a slab model of the monoclinic Hf0.5Zr0.5O2 (001) surface (P21/c, free-standing, 4 cation layers) (Hf/Zr/Hf/Zr plane sequence, bare faces) was studied in r2SCAN+rVV10 (remark: not checked against measurements), where its average M–O_2c bond length at the higher-vacuum-level surface equals 2.03 angstrom, its avg. O Bader charge (bound to 2 cations, higher-E_vac face) equals -1.28 e, its average M–O_3c bond length at the higher-vacuum-level surface equals 2.06 angstrom, its avg. O Bader charge (bound to 3 cations, higher-E_vac face) equals -1.29 e, its average M–O_4c bond length at the higher-vacuum-level surface equals 2.25 angstrom and its avg. O Bader charge (bound to 4 cations, higher-E_vac face) equals -1.36 e. a slab model of the monoclinic ZrO2 (-101) surface (P21/c, free-standing, 16 cation layers) (pristine surface) was studied in r2SCAN+rVV10 (remark: not checked against measurements), where its mean cation–O bond length for 2-coordinate O at the surface equals 2.00 angstrom, its average Bader charge of 2-fold coordinated surface O equals -1.29 e, its mean cation–O bond length for 3-coordinate O at the surface equals 2.11 angstrom and its average Bader charge of 3-fold coordinated surface O equals -1.31 e. a slab model of the monoclinic HfO2 (001) surface (P21/c, free-standing, 4 cation layers) (pristine surface) was studied in r2SCAN+rVV10 (remark: not checked against measurements), where its mean cation–O bond length for 2-coordinate O at the surface equals 2.03 angstrom, its average Bader charge of 2-fold coordinated surface O equals -1.27 e, its mean cation–O bond length for 3-coordinate O at the surface equals 2.05 angstrom, its average Bader charge of 3-fold coordinated surface O equals -1.28 e, its mean cation–O bond length for 4-coordinate O at the surface equals 2.24 angstrom and its average Bader charge of 4-fold coordinated surface O equals -1.36 e. Within r2SCAN+rVV10, a freestanding rutile-type TiO2 (P42/mnm) nanosheet with (110) faces and a thickness of 4 cation layers (bare slab subjected to a biaxial strain of +2%) (remark: not checked against measurements) is found to have a mean cation–O bond length for 2-coordinate O at the surface of 1.82 angstrom, an average Bader charge of 2-fold coordinated surface O of -1.03 e, a mean cation–O bond length for 3-coordinate O at the surface of 2.01 angstrom and an average Bader charge of 3-fold coordinated surface O of -1.21 e.